Simulation summary

In2GeSe (I-42d, No. 122)
functional: r2SCAN meta-GGA
shear modulus G: 22 GPa
tensile modulus: 57 GPa

Li6Cd3In (P2_1/m, No. 11)
functional: r2SCAN meta-GGA
shear modulus G: 20 GPa
tensile modulus: 48 GPa

ordered Mg0.25Cd0.25Zn0.5Se (I-42m, No. 121)
functional: r2SCAN+rVV10
shear modulus G: 21 GPa
tensile modulus: 56 GPa

Nd3PS2 (Immm, No. 71)
functional: r2SCAN meta-GGA
shear modulus G: 51 GPa
tensile modulus: 129 GPa

SrMg2Au4 (I4/mmm, No. 139)
functional: r2SCAN meta-GGA
shear modulus G: 29 GPa
tensile modulus: 77 GPa

Mn4Nb2O9 (P-3c1, No. 165)
functional: r2SCAN meta-GGA
shear modulus G: 52 GPa
tensile modulus: 140 GPa

Hf2Pd3Cu (P4mm)
functional: r2SCAN meta-GGA
shear modulus G: 65 GPa
tensile modulus: 173 GPa

Fe13Ge2 (C2/m, No. 12)
functional: r2SCAN meta-GGA
shear modulus G: 68 GPa
tensile modulus: 179 GPa